Calculated properties

| compound | symmetry | system | functional | remark | result |
|---|---|---|---|---|---|
| low quartz (silicon(IV) oxide) | - | complex of Sn substituting for Si and Al substituting for Si (Sn_Si–Al_Si), net spin 1 μB at charge 0 and 0 μB at charge -1 | HSE06 + one-dimensional multiphonon theory | the pair isn't bound at some charges; from an extrapolated curve; near or past the s-wave limit, so it only shows fast capture; depends on where the coupling is taken; such values missed their lab check badly, and real capture can be far faster | hole trapping cross-section at room temperature, direct multiphonon mechanism, trap charge -1 before capture 3.3e-13 cm²; hole trapping cross-section at 150 K, direct multiphonon mechanism, trap charge -1 before capture 5.4e-13 cm²; hole trapping cross-section at 450 K, direct multiphonon mechanism, trap charge -1 before capture 2.8e-13 cm²; nonradiative hole capture coefficient at room temperature, direct multiphonon emission, for a centre initially in charge state -1 1.9e-06 cm³/s; local Arrhenius activation energy of the cross-section for capturing a hole at charge -1, near 300 K -0.01 eV |
| α-aluminum(III) oxide | - | Ta substituting for Al (Ta_Al), net spin 1 μB at charge +1 and 2 μB at charge 0 | HSE06 + one-dimensional multiphonon theory | other routes probably dominate; depends on where the coupling is taken; such values missed their lab check badly, and real capture can be far faster | σn (direct multiphonon, 300 K, q = +1) 1.3e-17 cm²; σn (direct multiphonon, 150 K, q = +1) 1.7e-17 cm²; σn (direct multiphonon, 450 K, q = +1) 1.7e-17 cm²; Cn (300 K, direct multiphonon capture, defect charge q = +1 before capture) 2.4e-10 cm³/s; Ea of the electron capture cross section around 300 K, defect initially in charge state +1 0.01 eV |
| tetragonal strontium titanium trioxide | - | Ir substituting for Ti (Ir_Ti), net spin 2 μB at charge +1 and 1 μB at charge 0 | DD-r2SCAN + one-dimensional multiphonon theory with HSE06 coupling | the carrier changes its orbital on the way; depends on the cell's size; may include a distortion of the host itself; from an extrapolated curve; depends on where the coupling is taken; such values missed their lab check badly, and real capture can be far faster | hole trapping cross-section at room temperature, direct multiphonon mechanism, trap charge 0 before capture 1.3e-18 cm² |
| Si (elemental silicon) | - | complex of a B substitutional and an Au substitutional (B_Si–Au_Si), net spin 2 μB at charge 0 and 3 μB at charge -1 | r2SCAN + one-dimensional multiphonon theory with HSE06 coupling | the spin is unsure; the pair isn't bound at some charges; other routes probably dominate; such values missed their lab check badly, and real capture can be far faster | σn (direct multiphonon, 300 K, q = 0) 8.3e-21 cm² |
| monoclinic HfO2 | P21/c | C on O's site next to a vacancy of O, on the O site with 4 Hf neighbours at a mean 2.20 Å and the O site with 3 Hf neighbours at a mean 2.08 Å, net spin 1 μB at charge -1 and 0 μB at charge -2, in a metastable form at charge -2 | HSE06 + one-dimensional multiphonon theory | such values missed their lab check badly, and real capture can be far faster | σn (direct multiphonon, 300 K, q = -1) 5.6e-18 cm²; σn (direct multiphonon, 150 K, q = -1) 1.6e-18 cm²; σn (direct multiphonon, 450 K, q = -1) 9.1e-18 cm²; Cn (300 K, direct multiphonon capture, defect charge q = -1 before capture) 5.3e-11 cm³/s; Ea of the electron capture cross section around 300 K, defect initially in charge state -1 0.04 eV |
| monoclinic ZrO2 | P21/c | Se on O's site, on the O site with 3 Zr neighbours at a mean 2.09 Å, net spin 1 μB at charge +1 and 0 μB at charge 0 | DD-r2SCAN + one-dimensional multiphonon theory with HSE06 coupling | it has rearranged away from the named sites; one charge is never the lowest (negative U); from an extrapolated curve; other routes probably dominate; depends on where the coupling is taken; such values missed their lab check badly, and real capture can be far faster | σn (direct multiphonon, 300 K, q = +1) 1.1e-23 cm² |
| 4H-carborundum | - | complex of a C self-interstitial and Mg substituting for Si (C_i–Mg_Si), on the quasi-cubic site of Si, net spin 0 μB at charge +2 and 1 μB at charge +1, in a metastable form at charge +2 | DD-r2SCAN + one-dimensional multiphonon theory with HSE06 coupling | it has rearranged away from the named sites; the same atoms are lower as another defect; such values missed their lab check badly, and real capture can be far faster | hole trapping cross-section at room temperature, direct multiphonon mechanism, trap charge +1 before capture 2.6e-17 cm² |
| GaN (gallium mononitride) | - | complex of Sn substituting for Ga and Mn substituting for Ga (Sn_Ga–Mn_Ga), net spin 4 μB at charge +1 and 5 μB at charge 0 | HISS + one-dimensional multiphonon theory with HSE06 coupling | other routes probably dominate; such values missed their lab check badly, and real capture can be far faster | σn (direct multiphonon, 300 K, q = +1) 2.6e-23 cm² |
| ordered Hf0.5Zr0.5O2 | Pc | Al substituting for Zr (Al_Zr), net spin 1 μB at charge 0 and 0 μB at charge -1 | DD-r2SCAN + one-dimensional multiphonon theory with HSE06 coupling | the same atoms are lower as another defect; the host also self-traps holes; from an extrapolated curve; near or past the s-wave limit, so it only shows fast capture; such values missed their lab check badly, and real capture can be far faster | hole trapping cross-section at room temperature, direct multiphonon mechanism, trap charge -1 before capture 2.8e-13 cm² |
| rutile (titanium(IV) oxide) | - | Re substituting for Ti (Re_Ti), net spin 1 μB at charge +2 and 2 μB at charge +1, in a metastable form at charge +1 | HSE06 + one-dimensional multiphonon theory | depends on the cell's size; the host also self-traps holes; depends on where the coupling is taken; such values missed their lab check badly, and real capture can be far faster | hole trapping cross-section at room temperature, direct multiphonon mechanism, trap charge +1 before capture 1.8e-19 cm²; hole trapping cross-section at 150 K, direct multiphonon mechanism, trap charge +1 before capture 5.4e-20 cm²; hole trapping cross-section at 450 K, direct multiphonon mechanism, trap charge +1 before capture 7.2e-19 cm²; nonradiative hole capture coefficient at room temperature, direct multiphonon emission, for a centre initially in charge state +1 1.3e-12 cm³/s; local Arrhenius activation energy of the cross-section for capturing a hole at charge +1, near 300 K 0.07 eV |
| GaAs (gallium monoarsenide) | - | complex of a Ga vacancy defect and Zn substituting for Ga (Vac_Ga–Zn_Ga), net spin 2 μB at charge 0 and 1 μB at charge -1 | r2SCAN + one-dimensional multiphonon theory with HSE06 coupling | the same atoms are lower as another defect; it has rearranged away from the named sites; the spin is unsure; one vibration describes it poorly; such values missed their lab check badly, and real capture can be far faster | σn (direct multiphonon, 300 K, q = 0) 1.2e-16 cm² |
| beta-trisilicon tetranitride | - | complex of a H interstitial and a H interstitial (H_i–H_i), net spin 1 μB at charge -1 and 0 μB at charge -2, in a metastable form at charge -1 | DD-r2SCAN + one-dimensional multiphonon theory with HSE06 coupling | one charge is never the lowest (negative U); the pair isn't bound at some charges; such values missed their lab check badly, and real capture can be far faster | σn (direct multiphonon, 300 K, q = -1) 7.8e-22 cm² |